Simulation summary

An O atom (neighbours Ga at 1.86 Å (which has 4 O), Ga at 1.87 Å (4 O), Ga at 1.90 Å (4 O)) in Ga2O3 with an amorphous structure (undefected host, quenched structure no. 7) was studied in LAK ΔSCF on r2SCAN geometries (remark: not checked against measurements; a learned potential made the glass), where its O 1s XPS binding energy shift vs. the mean over O atoms in the defect-free film equals 0.95 eV.
A nearest-neighbor C_i–Va_Sc pair in cubic ScAl3 in Pm-3m, No. 221 was studied in RPBE (remark: not checked against measurements; probably only metastable against splitting into two defects), where its defect formation energy relative to the lowest-energy C site at the Al-rich limit where a native defect becomes spontaneous equals 0.20 eV, its defect formation energy relative to the lowest-energy C site at the Sc-rich limit where a native defect becomes spontaneous equals 2.43 eV and its E_f − E_f,min for C sites at mid-range chemical potentials equals 1.32 eV.
A nearest-neighbor Ge_Si–Ge_Si pair in beta-Si3N4 in P63/m, No. 176 (overall spin moment 1 μB when the defect charge is -1, 0 μB when it is -2, metastable arrangement when it is -2) was studied in HSE06 (remark: one charge is never the lowest (negative U)), where its (1-/2-) defect level above the top of the valence band equals 5.09 eV and its (1-/2-) defect level below the bottom of the conduction band equals 0.67 eV.
Be-doped polar orthorhombic ZrO2 (Pca2₁) with Be on 3.12% of cation sites and charge-compensating vacancies on 1.56% of O sites ((001) film, +2% biaxial strain, Zr31BeO63 SQS cell, homogeneous polarization switching with polar and spacer layers interchanged) was studied in r2SCAN (remark: not checked against measurements), where its polarization switching barrier equals 14.3 meV per formula unit, its energy difference between the reversed and initial states at fixed dopant positions equals 4.9 meV per formula unit and its spontaneous polarization P_s (half the switched charge along c) equals 35.1 μC/cm².
Those unreacted O-H bonds that were held in place (6 per cell) around the step O-Hf(NEtMe)(OH)2* + H2O → O-Hf(OH)3* + HNEtMe (earlier: Hf(NEtMe)4 binds at O-H and loses NEtMe as HNEtMe, then H2O replaces the grafted group's NEtMe with OH, releasing HNEtMe (twice)) on hydroxylated (101) face of α-cristobalite SiO2 with 4.9 OH nm⁻² present as single silanols (1.6 nm² surface cell) was studied in finite-field PBEsol (remark: not checked against measurements; each bond is taken as a local mode), where its total IR intensity of their stretching modes before the reaction step (electric field normal to the surface) equals 606 km/mol.
Within r2SCAN, an In atom (bonded to 7 O; to 6 O without the defect; 3.53 Å from the defect) at an O vacancy holding one H (charge +1; as H on metal; the missing O was bonded to 1 In and 2 Ga; nearest metals In at 1.6 Å, Ga at 1.9 Å, Ga at 3.2 Å, In at 3.2 Å and Ga at 3.3 Å) in a-InGaO (In:Ga = 2:1) (remark: such values missed their lab check, which had only other elements; a learned potential made the glass; includes a lasting rearrangement of the glass) is found to have a ¹¹⁵In quadrupole coupling C_Q (eQV_zz/h) of 128 MHz and an EFG tensor asymmetry of 0.08.
Ta_Hf in ZrHfO4 in Pc, No. 7 (polar orthorhombic phase, Hf and Zr in alternate (001) planes, charge -1, spin 1, about C1 symmetry, nucleus: Hf with 7 O at 2.05 to 2.27 Å, 3.53 Å from the atom with the most spin) was studied in r2SCAN on HSE06 geometries, where its spin density integrated over the atom's Voronoi cell equals 0.007 electrons.
H substituting for one Co atom at a depth of 0.9 Å in Co/Si-terminated CoSi(100) (H off-centre in the vacancy, vacancy formation energy included) was studied in RPBE on rescaled rev-vdW-DF2 geometries (remark: the same calculation in rev-vdW-DF2 missed its lab check on pure metals), where its segregation energy relative to the equivalent site 4.3 Å below the surface (negative if this site is favored) equals -0.73 eV.
Within r2SCAN on HSE06 geometries, interstitial Cl in diamond cubic Si in Fd-3m (charge 0, spin 1/2, about C2 symmetry, nucleus: Si with 4 Si at 2.33 to 2.36 Å, 5.51 Å from the atom with the most spin, mean of 4 alike) (remark: the cell is far too small for this state; sensitive to the k-mesh; the isotropic part lacks core polarization) is found to have a ²⁹Si isotropic hyperfine coupling constant of -14.0 MHz and a ²⁹Si dipolar hyperfine coupling T (A∥ = a_iso + 2T) of -0.51 MHz.
the reaction AlH2(N(CH3)2)* → AlH(N(CH3)2)* + H* on Al-terminated D023-ZrAl3(110) was studied in harmonic transition-state theory on r2SCAN+rVV10//rev-vdW-DF2 (remark: the same calculation in rev-vdW-DF2 missed its lab check on barriers), where its log10 k_fwd (s⁻¹) at 200 °C equals 10.4, its log10 k_fwd (s⁻¹) at 300 °C equals 10.9, its log10 k_fwd (s⁻¹) at 400 °C equals 11.3, its log10 of the reverse rate coefficient in s⁻¹ per surface site at 300 °C, for unit coverages of the reacting species equals 11.8 and its log10 of the reaction probability per incident gas molecule at 300 °C equals 0.0.
Within r2SCAN, a CH3-treated Si dangling bond (C3 back-bonded) near the SiO2/4H-SiC interface on the polar faces (in the 4H-SiC, 0.8 Å away from interface 1 with SiO2, Si face (0001)) (remark: one site in one model; the site was built around H, so may be tight; a lower structure may be missing; its depth differs with its charge; not checked against measurements) is found to have a CH3-radical binding energy (bound if >0), q = 0 before and after binding of 1.58 eV, a binding energy (positive if bound) relative to a free CH3 radical (Fermi level at the VBM of 4H-SiC) of 0.31 eV, a binding energy (positive if bound) relative to a free CH3 radical (Fermi level at mid-gap of 4H-SiC) of 1.58 eV and a binding energy (positive if bound) relative to a free CH3 radical (Fermi level at the CBM of 4H-SiC) of 1.58 eV.
SiH3N(CH3)2 adsorbed on Ni/Si-terminated NiSi(111) precovered with 8.6 CO per nm² (1.16 nm² cell) was studied in r2SCAN+rVV10//rev-vdW-DF2 (remark: the same calculation in rev-vdW-DF2 missed its lab check on clean surfaces; the surface itself rearranges), where its adsorption energy E_ads (negative = bound) equals -0.48 eV.
A Ga atom (bonded to 4 O at 1.81 to 1.89 Å; 1.8 Å from the defect's centre; 4.4 Å into the amorphous InGaZnO4 from the interface) at a Ga vacancy with added 3 H (charge 0; 3.0 Å into the amorphous InGaZnO4 from the interface) in a stack of amorphous InGaZnO4 with an amorphous SiO2 overlayer was studied in PBEsol ΔSCF on HSE06 geometries (remark: atoms' shifts narrowly missed their lab check; one small model of the interface; includes a wider rearrangement of the stack; an unsure alignment; atoms move off their sites), where its Ga 2p binding energy shift relative to the average inside the defect-free amorphous InGaZnO4 equals 0.39 eV, its initial-state contribution to the Ga 2p core-level shift relative to the mean line position inside defect-free amorphous InGaZnO4 equals 0.32 eV and its Ga 2p final-state shift, referenced to the mean peak position in the interior of the pristine amorphous InGaZnO4 equals 0.07 eV.
Within TASK on r2SCAN geometries, bulk InP (F-43m) in which 3.12% of the indium sites are occupied by thallium (impurity density 6.1×10²⁰ cm⁻³) (ordered doping with neutral centers, lattice parameters constrained to undoped r2SCAN+rVV10 values, excluding spin-orbit coupling) (remark: not checked against measurements) is found to have a free carriers per dopant in the host bands of 0.00.
V_N near the interfaces of Si3N4 on polar-terminated GaN (N-face (000-1) GaN/a-Si3N4 interface 2, site 1.8 Å into the Si3N4, bonded to 3 Si, E_F = E_VBM of GaN, μ from N2 molecules) was studied in HSE06 (remark: one site in one model; not checked against measurements), where its E_form(q = +3) equals -2.03 eV, its E_form(q = +2) equals -0.99 eV, its E_form(q = +1) equals 0.64 eV, its E_form(q = 0) equals 3.69 eV and its E_form(q = -1) equals 5.40 eV.
Sn on P's site at the coherent twin boundary on (111) in BP in F-43m (a rotation twin, charge -1) was studied in r2SCAN (VASP), where its Q_Bader(Sn), site nearest the fault plane equals 0.7 e, its distance from Sn on the site closest to the fault plane to its nearest B neighbor equals 2.174 Å, its Sn off-site displacement (site nearest the fault plane) equals 0.01 Å, its Bader charge on Sn in the bulk-like region far from the fault equals 0.7 e, its distance from Sn to its nearest B neighbor in the bulk-like region far from the fault equals 2.171 Å and its off-center displacement of Sn far from the fault equals 0.00 Å.